r2SCAN+rVV10 gives the ligand transfer F* + Zn(CH3)2 → CH3* + ZnF(CH3), which hands CH3 to a top Zr atom (originally bonded to 6 F) on β-ZrF4(-111) (1.80 nm² cell) (remark: not checked against measurements) a ΔE_ads before reaction (negative if bound) of -0.54 eV, a net reaction energy including product desorption, relative to the separated reactants of 1.33 eV, an energy change from the separated reactants to the products as adsorbed, desorption not included of 0.04 eV and a desorption energy of the volatile product of 1.29 eV.
r2SCAN meta-GGA gives a ruthenium atom occupying an aluminum lattice site in ordered In0.25Al0.75As (P-43m) (alloy with an ordered atomic arrangement) a ruthenium Bader net charge at a total defect charge of +1 of 0.17 e, a ruthenium Bader net charge at a total defect charge of 0 of 0.17 e and a ruthenium Bader net charge at a total defect charge of -2 of 0.08 e.
rev-vdW-DF2 gives SiCl2I2 adsorbed on Si-terminated Mo5Si3(110) a change in zero-point vibrational energy (ZPVE) upon adsorption of 0 eV, a net Bader charge of the adsorbate of -0.10 e, a Δφ on adsorption at 1.01 nm² per adsorbate of -0.39 eV and a wavenumber of the stiffest harmonic adsorbate mode of 545 cm^-1.
r2SCAN+rVV10 gives the band of the antisymmetric C-H stretch of CH3 bonded to Si (2 modes per cell) at the reacting site after the step SiH3CH3(g) → SiH2CH3* + H* (at the two atoms of one dimer (bare Ge and bare Ge)) on bare Ge(001)-2×1 (lateral cell size 2.6 nm²) (remark: the product may have lower forms) a ⟨d⟩ of the stretching bonds of 1.094 angstrom and a bond-parallel Cartesian force constant k∥ between the two bonded atoms of 30.1 eV/Å².
rev-vdW-DF2//r2SCAN+rVV10 predicts that the reaction Ga(C2H5)* + F* + C2H6(g) → Ga(C2H5)2* + HF(g) at a top Ga atom (originally bonded to 5 F) on GaF3(01-12) at its fivefold site (2.01 nm² cell) (remark: not checked against measurements; a state may be metastable) has a reaction energy of the ligand's uptake of 1.80 eV.
ωB97M-V//r2SCAN+rVV10 predicts that the reaction Ca(NMe2)* + F* → Ca vacancy + CaF(NMe2)(g) at a top Ca atom (originally bonded to 7 F) on CaF2(111) (lateral cell area of 1.52 nm²) (remark: not checked against measurements) has an energy to desorb the etch product of 6.13 eV.
rev-vdW-DF2 gives hydrogen outdiffusion at the ruthenium (10-10) surface (initial state: most stable site 2.15–4.3 Å deep, final state: most stable subsurface site down to 2.15 Å, moving atom: the most weakly adsorbed of 7 H per cell (10.1 nm⁻²), others remain adsorbed) (remark: not checked against measurements; the saddle leads to a state with another adatom moved) an overall barrier height excluding zero-point energy of 0.74 eV, a zero-point energy (ZPE) contribution to the activation barrier of 0.05 eV and a frequency prefactor evaluated at 300 °C of 8.8e+12 s⁻¹.
HSE06 on r2SCAN geometries predicts that an In atom (bonded to 5 O at 2.04 to 2.32 Å) in amorphous In-Ga oxide (In:Ga = 1:1) (defect-free, quenched sample 7) (remark: such values missed their lab check, which had only other elements; a learned potential made the glass) has a QCC C_Q for In-115 of -435 MHz.